{"formula": "bare α-Al2O3(0001) slab", "case": "band of the antisymmetric C-H stretch of CH3 bonded to N (mixed with the antisymmetric C-H stretch of CH3 bonded to Si; the higher in wavenumber of 2 such; 2 modes per cell) at the reacting site after the step SiMe2(NMe2)2 → SiMe2(NMe2)* + NMe2*, supercell cross-section 1.4 nm²", "xc": "GGA-PBEsol", "remark": "such values missed their lab check in r2SCAN+rVV10; other bonds also changed, which the equation doesn't show; the product may have lower forms", "harmonic wavenumber (intensity-weighted mean) [cm-1]": 3041}
{"formula": "Si(100)-(2×1):H,NH2 (one of each per dimer, NH2 at the same end of every dimer in a row)", "case": "band of the antisymmetric Hf-N stretch of N bonded to two C and Hf (mixed with the rock of CH3 bonded to C; rock of CH3 bonded to N; one mode per cell) at the reacting site after the step N-H* + Hf(NEtMe)4 → N-Hf(NEtMe)3* + HNEtMe, supercell cross-section 1.2 nm²", "xc": "rev-vdW-DF2", "remark": "the product may have lower forms", "harmonic wavenumber [cm-1]": 552}
{"formula": "OH-terminated α-cristobalite SiO2(101) with 4.9 single Si-OH groups per nm²", "case": "band of the skeletal bend at CH bonded to two C and Ru (mixed with the bend of CH bonded to two C and Ru; skeletal bend at Ru bonded to five C and two O; the higher in wavenumber of 2 such; one mode per cell) at the reacting site before the step O-Ru(C5H5)* + H2O → O-Ru(OH)* + CpH (earlier: RuCp2 binds at O-H and loses Cp as CpH), supercell cross-section 1.6 nm²", "xc": "r2SCAN+rVV10", "remark": "such values missed their lab check in r2SCAN+rVV10", "harmonic wavenumber [cm-1]": 824}
{"formula": "amorphous HfO2 with 6.7 OH per nm²", "case": "band of the O-H stretch of OH bonded to two Hf (one mode per cell) at the reacting site after the step O-H* + MoO2Cl2 → O-MoO2Cl* + HCl, 1.2 nm² cell", "xc": "GGA-PBEsol", "remark": "such values missed their lab check in r2SCAN+rVV10; one small patch, and a learned potential made the glass; the product may have lower forms", "harmonic wavenumber [cm-1]": 3702}
{"formula": "β-Si3N4(0001) functionalized with NH2 at 6.0/nm² and NH at 6.0/nm²", "case": "band of the C-H stretch of CH bonded to two C and Ru (5 modes per cell) at the reacting site after the step N-H* + RuCp2 → N-Ru(C5H5)* + CpH, supercell cross-section 1.5 nm²", "xc": "GGA-PBEsol", "remark": "such values missed their lab check in r2SCAN+rVV10; the product may have lower forms", "harmonic wavenumber (intensity-weighted mean) [cm-1]": 3130}
{"formula": "wurtzite AlN", "sg": "P63mc", "case": "substitutional boron impurity at the aluminum site neighboring a substitutional yttrium impurity at the aluminum site, charge -1, Cs symmetry, local vibrational mode: the 3rd highest of 3, mostly of atoms other than the defect's B, in a phonon gap", "xc": "PBEsol at r2SCAN's lattice", "remark": "its lab check passed, but had no case like this", "harmonic wavenumber [cm-1]": 589}
{"formula": "amorphous InGaZnO4 surface with 6.9 OH groups per nm²", "case": "band of the antisymmetric Si-O stretch of O bonded to C and Si (mixed with the O-C stretch of CH2 bonded to C and O; skeletal bend at Si bonded to four O; one mode per cell) at the reacting site after the step O-H* + Si(OEt)4 → O-Si(OEt)3* + EtOH, supercell cross-section 1.2 nm²", "xc": "GGA-PBEsol", "remark": "such values missed their lab check in r2SCAN+rVV10; one small patch, and a learned potential made the glass; the product may have lower forms", "harmonic wavenumber [cm-1]": 753}
{"formula": "bare Ru(0001)", "case": "band of the C-H stretch of CH3 bonded to Si (the lower in wavenumber of 2 such; one mode per cell) at the reacting site after the step SiMe3* → SiMe2* + Me* (earlier: SiMe3(NMe2) dissociates at its bond to NMe2), 1.0 nm² cell", "xc": "rev-vdW-DF2", "remark": "such values missed their lab check in r2SCAN+rVV10; the product may have lower forms", "harmonic wavenumber [cm-1]": 2664}
{"formula": "α-GaN", "case": "substitutional beryllium impurity at the gallium site neighboring a substitutional scandium impurity at the gallium site, charge 0, Cs symmetry, local vibrational mode: the 4th highest of 5, in a phonon gap", "xc": "r²SCAN", "remark": "its lab check passed, but had no case like this", "harmonic wavenumber [cm-1]": 456}